According to r2SCAN+rVV10, a P6₃/mmc Ru (101̄0)/P2₁/c La₂Si₂O₇ (001) stack has a shortest distance across of 2.06 Å and an interface dipole of 0.846 eV.
At the r2SCAN+rVV10 level, Fd-3m Si(111) on P-3m1 Nd2O3(0001) shows a shortest distance across of 1.70 Å.
At the r2SCAN+rVV10 level, an I4mm BaSrTi₂O₆ (110) [perovskite (100)]/Fm3̄m CaO (100) stack shows a shortest distance across of 1.87 Å.
According to r2SCAN+rVV10, Cmcm Hf3AlN(001) on C2/c SrGa4O7(110) has a shortest distance across of 1.84 Å and an interface dipole of 0.987 eV.
According to r2SCAN+rVV10, a Fm3̄m Pt (111)/R3̄m Sr₃V₂O₈ (0001) stack has a shortest distance across of 2.31 Å and an interface dipole of 3.24 eV.
At the r2SCAN+rVV10 level, a Pm3̄m NiAl (110)/R32 Ga₇Te₁₀ (011̄2) stack shows a shortest distance across of 2.27 Å and an interface dipole of 0.115 eV.
At the r2SCAN+rVV10 level, a P4₂/mnm GeO₂ (100)/Fdd2 Sr₃P₄ (100) stack shows a shortest distance across of 2.36 Å.
At the r2SCAN+rVV10 level, a R3̄m Pt₃Te₄ (0001)/R3̄m KLuS₂ (0001) stack shows a shortest distance across of 3.58 Å and an interface dipole of 2.86 eV.
According to r2SCAN+rVV10, an Im3̄m Na (110)/I4̄2d CuAlS₂ (110) stack has a shortest distance across of 2.69 Å and an interface dipole of -1.63 eV.
According to r2SCAN+rVV10, Fm-3m Al(100) on Cmcm Sr3Sn2O7(100) has a shortest distance across of 1.85 Å and an interface dipole of 3.39 eV.
At the r2SCAN+rVV10 level, P41212 Ti5Si4(100) on P63/mmc InGaO3(10-10) shows a shortest distance across of 1.88 Å and an interface dipole of -0.398 eV.
According to r2SCAN+rVV10, Fm-3m NiSi2(110) on Fm-3m GeTe(100) has a shortest distance across of 2.40 Å and an interface dipole of 0.291 eV.
At the r2SCAN+rVV10 level, P4/mmm TiAl(110) on Fm-3m SrO(100) shows a shortest distance across of 1.90 Å and an interface dipole of 3.36 eV.
According to r2SCAN+rVV10, a Pm3̄m TmIn₃ (110)/P4/nmm CaHBr (001) stack has a shortest distance across of 2.94 Å and an interface dipole of 0.555 eV.
At the r2SCAN+rVV10 level, Im-3m Mo(110) on F-43m AlAs(110) shows a shortest distance across of 2.52 Å and an interface dipole of 0.0902 eV.
According to r2SCAN+rVV10, a P6₃mc AlN (101̄0)/P3₂21 SiO₂ (101̄0) stack, lattice match 2 has a shortest distance across of 1.72 Å.